Computed values

compound, space group, case, theory, remark, result
Pt₂Te, P6₃/mmc, F at an interstitial site, r2SCAN, -, volume change on inserting one F atom 19.7 Å3; net cell magnetic moment change ΔM for one added F atom 0.00 μB
IrB, P6̄m2, F at an interstitial site, r2SCAN, -, volume change on inserting one F atom 18.8 Å3; net cell magnetic moment change ΔM for one added F atom 0.00 μB
Ba₂Hf₃O₈, C2/m, F at an interstitial site, r2SCAN, -, volume change on inserting one F atom 7.2 Å3; net cell magnetic moment change ΔM for one added F atom 1 μB
Sc₄In₂O₉, P3̄c1, F at an interstitial site, r2SCAN, -, volume change on inserting one F atom 3.1 Å3; net cell magnetic moment change ΔM for one added F atom 1 μB
Zn₂TeSe, R3m, F at an interstitial site, r²SCAN+rVV10, -, volume change on inserting one F atom 1.1 Å3; net cell magnetic moment change ΔM for one added F atom 0.00 μB
GdScO₂, R3̄m, F at an interstitial site, r2SCAN, with one O atom pushed out of its site, volume change on inserting one F atom 5.1 Å3
Fe₅Co, Cmmm, F at an interstitial site, r2SCAN, -, volume change on inserting one F atom 14.9 Å3; net cell magnetic moment change ΔM for one added F atom 1.66 μB
NiAs-type AlP, P63/mmc, interstitial F, r2SCAN, -, volume change on inserting one F atom 22.0 Å3; net cell magnetic moment change ΔM for one added F atom 0.00 μB
MgTa₂N₄, Cmcm, F at an interstitial site, r2SCAN, with one N atom pushed out of its site, volume change on inserting one F atom 12.2 Å3